[r2SCAN] CdCu2GeSe2S2 (space group C2), S 2p core level, reference: 2H-TaS2, in space group 194: binding energy E_B (E_VBM = 0) = 162.21 eV, core-level shift = 1.40 eV, initial-state component of the XPS chemical shift = 1.05 eV, core-hole screening contribution to the binding energy shift = 0.35 eV
[r2SCAN] gadolinium aluminum garnet (Gd3Al5O12), Al 2p core level, reference: aluminium, in space group 225: binding energy E_B (E_VBM = 0) = 71.38 eV, core-level shift = -1.32 eV, initial-state component of the XPS chemical shift = -3.63 eV, core-hole screening contribution to the binding energy shift = 2.31 eV
[HSE06] IrSr4O6 (space group R-3c), Sr 3d5/2 core level: binding energy E_B (E_VBM = 0) = 130.68 eV
[HSE06] Ba3Lu2O6 (space group I4/mmm), Ba 3d5/2 core level: binding energy E_B (E_VBM = 0) = 773.64 eV
[HSE06] Ga7InAs8 (space group F-43m), In 3d5/2 core level: binding energy E_B (E_VBM = 0) = 441.16 eV
[HSE06] BaTi2O5 (space group Pnma), Ba 3d5/2 core level: binding energy E_B (E_VBM = 0) = 772.74 eV
[HSE06] AlSiTe (space group R-3m), Si 2p3/2 core level: binding energy E_B (E_VBM = 0) = 99.05 eV
[HSE06] Si(CN2)2 (space group Pn-3m), N 1s core level: binding energy E_B (E_VBM = 0) = 396.30 eV
[r2SCAN] SrAl2Si2O8 (space group C2/c), Si 2p core level, reference: silicon, in space group 227: binding energy E_B (E_VBM = 0) = 99.38 eV, core-level shift = 0.59 eV, initial-state component of the XPS chemical shift = -1.99 eV, core-hole screening contribution to the binding energy shift = 2.59 eV
[HSE06] Sr2CuO3 (space group Immm), Cu 2p3/2 core level: binding energy E_B (E_VBM = 0) = 929.78 eV
[r2SCAN] CuBi3O6 (space group P2/m), Bi 4f core level, reference: bismuth, in space group 166: binding energy E_B (E_VBM = 0) = 157.22 eV, core-level shift = 0.22 eV, initial-state component of the XPS chemical shift = -0.79 eV, core-hole screening contribution to the binding energy shift = 1.01 eV
[HSE06] Cu2AlBS4 (space group I-4), Al 2p3/2 core level: binding energy E_B (E_VBM = 0) = 73.41 eV
[r2SCAN] SiO2 (silica) (space group Ibam), Si 2p core level, reference: silicon, in space group 227: binding energy E_B (E_VBM = 0) = 100.06 eV, core-level shift = 1.27 eV, initial-state component of the XPS chemical shift = -1.50 eV, core-hole screening contribution to the binding energy shift = 2.77 eV
[r2SCAN] CaYO(BO3) (space group Pnma), O 1s core level, reference: IrO2, in space group 136: binding energy E_B (E_VBM = 0) = 528.52 eV, core-level shift = -1.48 eV, initial-state component of the XPS chemical shift = -3.84 eV, core-hole screening contribution to the binding energy shift = 2.36 eV
[HSE06] AgTlTeO3 (space group Iba2), Tl 4f7/2 core level: binding energy E_B (E_VBM = 0) = 115.25 eV
[r2SCAN] scheelite-type barium tungstate, O 1s core level, reference: IrO2, in space group 136: binding energy E_B (E_VBM = 0) = 527.94 eV, core-level shift = -2.06 eV, initial-state component of the XPS chemical shift = -3.74 eV, core-hole screening contribution to the binding energy shift = 1.68 eV
[HSE06] Ag3PS4 (silver thiophosphate) (space group Pmn2_1), Ag 3d5/2 core level: binding energy E_B (E_VBM = 0) = 365.18 eV
[HSE06] Zn4Se3S (space group P-43m), Se 3d5/2 core level: binding energy E_B (E_VBM = 0) = 52.50 eV
[r2SCAN] KMoO6I (space group P2_1/c), K 2p core level, reference: potassium, in space group 229: binding energy E_B (E_VBM = 0) = 290.53 eV, core-level shift = -4.07 eV, initial-state component of the XPS chemical shift = -5.68 eV, core-hole screening contribution to the binding energy shift = 1.61 eV
[r2SCAN] BiInO3 (bismuth indate) (space group Pnma), In 3d core level, reference: indium, in space group 139: binding energy E_B (E_VBM = 0) = 443.05 eV, core-level shift = -0.85 eV, initial-state component of the XPS chemical shift = -2.32 eV, core-hole screening contribution to the binding energy shift = 1.47 eV
[r2SCAN+U] IrNiLaO6 (space group P312), La 3d5/2 core level: binding energy E_B (E_VBM = 0) = 829.45 eV
[r2SCAN] alpha-calcium pentafluoroaluminate (space group C2/c), Al 2p core level, reference: aluminium, in space group 225: binding energy E_B (E_VBM = 0) = 71.92 eV, core-level shift = -0.78 eV, initial-state component of the XPS chemical shift = -4.36 eV, core-hole screening contribution to the binding energy shift = 3.58 eV
[r2SCAN+U] BiMnVO5 (space group P-1), Bi 4f7/2 core level: binding energy E_B (E_VBM = 0) = 157.98 eV
[r2SCAN] La2SiO5 (space group P21/c), O 1s core level, reference: IrO2, in space group 136: binding energy E_B (E_VBM = 0) = 528.14 eV, core-level shift = -1.86 eV, initial-state component of the XPS chemical shift = -3.84 eV, core-hole screening contribution to the binding energy shift = 1.98 eV